DFT results

DFT-PBEsol run on alpha′-CoFe(110) surface, 8.0 Å thick finished: total magnetic moment per atom = 2.2 μB/atom